Calculated properties

Formula, Space group, Case, Method, Remark, Result
wurtzite GaN with Sr on 12.5% of the cation sites and Zr on 12.5% of the cation sites, -, "stress-free, one quasi-random Ga36Sr6Zr6N48 cell, uniform polarization reversal through the layered hexagonal structure", HSE06 on r²SCAN+rVV10 geometries, not checked against measurements, switching barrier 330.4 meV per formula unit
interstitial Ge atom in a-SiOₓ (x = 1.5), -, "charge +2, mean over cells' lowest sites", r²SCAN, this method missed its lab check; the glass is a bond-switching model, distance from Ge to its nearest atom 2.08 Å
"InN (000-1) surface, 2×2, In adatoms, otherwise adsorbate-free", -, "reaction Ga(C2H5)3(g) → Ga(C2H5)2* + C2H5* (dissociative adsorption; Ga(C2H5)2 goes to the N rest atom and C2H5 to the In adatom) at an adatom and the nearest rest atom (bare In and bare N), 1.30 nm² cell", HSE06-D3(BJ)//r²SCAN+rVV10, not checked against measurements, adsorption energy before reaction (negative if bound) -2.80 eV; reaction energy (from the separated reactants to the product) -3.85 eV
HfZrO4, Pc, "C on O's site next to F on O's site, polar orthorhombic phase, Hf and Zr in alternate (001) planes, charge 0, spin 1/2, on the O site with 1 Hf and 2 Zr at a mean 2.11 Å and the O site with 2 Hf and 2 Zr at a mean 2.19 Å, about C1 symmetry, nucleus: Zr with 6 O at 2.04 to 2.32 Å and 1 C at 2.22 Å, 2.22 Å from the atom with the most spin", DD-PBE0 on HSE06 geometries, this charge is never the stable one; the isotropic part is numerically unsure by about 3 MHz; the isotropic part lacks core polarization, isotropic ⁹¹Zr hyperfine coupling a -34.3 MHz
amorphous Ga-Zn mixed oxide with a molar Ga-to-Zn ratio of 1:1, -, "O atom (bonded to 1 Ga and 3 Zn; 2.83 Å from the defect) at an O vacancy holding one H (charge +1; as H on metal; the missing O was bonded to 2 Ga and 2 Zn; nearest metals Ga at 1.8 Å, Ga at 2.1 Å, Zn at 2.4 Å, Zn at 2.4 Å and Zn at 3.5 Å)", LAK on r²SCAN geometries, such values missed their lab check; a learned potential made the glass, quadrupole coupling C_Q of ¹⁷O -2.60 MHz
"In-Ga-Zn oxide (amorphous, 10:1:1 metal atomic ratio)", -, "O atom (bonded to 3 In and 1 Zn at 1.95 to 2.29 Å), defect-free, quenched sample 6", HSE06 on r²SCAN geometries, such values missed their lab check; a learned potential made the glass, quadrupole coupling C_Q of ¹⁷O -1.33 MHz
originally bare monoclinic HfO₂(-111) on which O has been replaced by 2 F at 10.7 per nm², -, "recoil ejection of HfF5 from the surface, kick along the outward normal to the group HfF5 as a whole with ligands that it shared with its neighbours, which has 2 Hf-F and 3 F-Hf bonds to the surface and whose Hf lies 1.89 Å below the highest atom, 1.31 nm² cell at 0 K, one trajectory after a recoil of 8.789 eV, the departing fragment being the kicked atoms with any ligands that hung on them, less any that have broken away", r²SCAN molecular dynamics, "may be off, as the trajectory didn't conserve energy well", force pulling the departing fragment back (at 318 fs) -0.22 eV/Å; force pulling the departing fragment back (at 383.99 fs) -0.73 eV/Å; force pulling the departing fragment back (at 416.76 fs) -0.33 eV/Å
sinoite (disilicon dinitride oxide), -, "Sb-on-Si substitution, net spin 1 μB at charge -2 and 0 μB at charge -3, in a metastable form at charge -2", HSE06 + one-dimensional multiphonon theory, "one charge is never the lowest (negative U); the same atoms are lower as another defect; the repulsion is overstated; such values missed their lab check badly, and real capture can be far faster", direct multiphonon capture cross-section at 300 K (electron capture at charge -2) 7.9e-21 cm²; direct multiphonon capture cross-section at 150 K (electron capture at charge -2) 1.3e-22 cm²; direct multiphonon capture cross-section at 450 K (electron capture at charge -2) 5.2e-20 cm²; direct multiphonon capture coefficient at 300 K (electron capture at charge -2) 1.4e-13 cm³/s; activation energy of the capture cross-section near 300 K (electron capture at charge -2) 0.13 eV
amorphous In-Ga mixed oxide with a molar In-to-Ga ratio of 1:5, -, "O atom (neighbours Ga at 1.81 Å (which has 4 O), Ga at 1.84 Å (4 O), Ga at 2.04 Å (3 O); 2.94 Å from the defect) at an O vacancy (charge 0; the missing O was bonded to 4 Ga; nearest metals Ga at 1.5 Å, Ga at 2.0 Å, Ga at 2.3 Å, Ga at 2.4 Å and Ga at 3.3 Å), 1 eV broadening, energy scale calibrated to ZnO's measured peak", r²SCAN with half a core hole, not checked against measurements; a learned potential made the glass, peak cross-section of the O K-edge absorption (1st of 3 peaks) 1.25 Mb; peak cross-section of the O K-edge absorption (2nd of 3 peaks) 0.95 Mb; peak cross-section of the O K-edge absorption (3rd of 3 peaks) 0.49 Mb
bare Cu(111), -, "surface Cu atom (bonded to 9 Cu, and to In of the adsorbate; level with the adsorbate-free surface's top heavy atom; one of 3 alike) beside the adsorbed product of the step InMe3 → InMe2* + Me*, coverage 1.14 per nm²", r²SCAN on r²SCAN+rVV10 geometries, the product may have lower forms, "Bader charge of Cu (ground state) -0.07 e; Bader charge of Cu (with the core hole, counting its charge) 0.43 e; range of the initial-state Cu 2p3/2 shifts over the like atoms (highest less lowest) 0.13 eV"
"SiHMe3 adsorbed on bare θ-TaN(0001), ending in Ta", -, "coverage 1.12 per nm², intact", r²SCAN+rVV10, "the surface is metastable, as it has a lower form; at best metastable, as a reacted form is lower in r2SCAN+rVV10", shortest bond from adsorbate H to surface Ta 2.05 Å; largest change in Si-H bond length on adsorption 0.151 Å; largest change in C-H bond length on adsorption 0.016 Å
amorphous In-Ga oxide (In:Ga = 1:2), -, "O atom (neighbours Ga at 1.90 Å (which has 4 O), In at 2.21 Å (5 O), In at 2.21 Å (6 O), In at 2.44 Å (4 O); 3.49 Å from the defect) at an O vacancy holding one H (charge 0; as H on metal; the missing O was bonded to 1 In and 2 Ga; nearest metals Ga at 1.7 Å, In at 2.1 Å, Ga at 2.4 Å, In at 3.0 Å and Ga at 3.6 Å)", HSE06 on r²SCAN geometries, a learned potential made the glass; it may ionize in a larger cell; this form is never the stable one in HSE06, net s spin on the atom (in its PAW sphere) 0.014 electrons; net p spin on the atom (in its PAW sphere) 0.072 electrons
the reactant complex of the gas-phase oxygen transfer CoCl2 + N2O → CoOCl2 + N2, -, quartet, PW6B95-D3(BJ)//ωB97X-D3(BJ), not checked against measurements, enthalpy at 298 K relative to the separated reactants -24.6 kJ/mol
interstitial H near the Si(111)/SiO₂ interface, -, "0.1 Å into the amorphous SiO2 from interface 1, bonded to 2 Si at charge +1, bonded to 1 Si at charge -1", r²SCAN, one site in one model; a metastable level in HSE06; the same calculation in HSE06 missed its lab check, transition level above valence band of Si (+1/0) 0.42 eV; transition level above valence band of Si (0/-1) 0.48 eV
gaseous AsCl2Br, -, name: bromodichloroarsine, G0W0@ωB97X-D3(BJ)//ωB97X-D3(BJ), not checked against measurements, "binding energy of occupied level 9 (counted from the highest, with levels of like energy grouped) 24.7 eV; binding energy of occupied level 10 (counted from the highest, with levels of like energy grouped) 25.4 eV; binding energy of occupied level 11 (counted from the highest, with levels of like energy grouped) 26.7 eV"
amorphous In-Zn mixed oxide with a molar In-to-Zn ratio of 5:1, -, "O atom (neighbours In at 2.02 Å (which has 5 O), In at 2.09 Å (5 O), In at 2.10 Å (3 O); 2.88 Å from the defect) at an O vacancy (charge 0; the missing O was bonded to 1 In and 2 Zn; nearest metals In at 1.7 Å, Zn at 1.7 Å, Zn at 2.6 Å, In at 3.5 Å and In at 3.6 Å), 1 eV broadening, energy scale calibrated to ZnO's measured peak", r²SCAN with a full core hole, not checked against measurements; a learned potential made the glass, peak cross-section of the O K-edge absorption (1st of 4 peaks) 0.96 Mb; peak cross-section of the O K-edge absorption (2nd of 4 peaks) 0.66 Mb; peak cross-section of the O K-edge absorption (3rd of 4 peaks) 0.56 Mb; peak cross-section of the O K-edge absorption (4th of 4 peaks) 0.42 Mb